Within PET-MAD-S 1.6 (machine-learned potential), the (110) facet of delta′-Ti2N (slab thickness = 7.3 Å) is found to have a surface energy per unit area of 3.07 J/m^2.
Within PBE, the (100) facet of Ir2Co (space group No. 71) (slab thickness = 6.7 Å) (remark: doubtful: it includes the strain energy of another functional's geometry) is found to have a surface energy per unit area of 2.67 J/m^2.
Within r2SCAN, the (100) surface of IrCoGeSi (space group P21) (13.8 Å film) is found to have a surface energy per unit area of 1.65 J/m^2.
Within PBE, the (001) facet of MoAl12 (space group No. 204) (slab thickness = 11.4 Å) is found to have a surface energy per unit area of 1.17 J/m^2.